Calculated properties

Zr2PdAl3 (R-3m), +3% uniaxial strain along [1-100] by DFT-PBEsol -> average volume per atom 17 Å^3/atom
beta-Co2As2O7 (C2/m), at 15 GPa by PBEsol+U+SOC -> maximum spin magnetic moment on a single atom 2.725 μ_B, magnitude of the largest atomic orbital magnetic moment 0.153 μ_B
ordered Cs1.5Rb0.5NaSb (P3m1, trigonal) by DFT-HSE06 -> calculated band gap 0.9 eV
AgTlSe2 (R-3m) by DFT-PBEsol -> incompressibility 67 GPa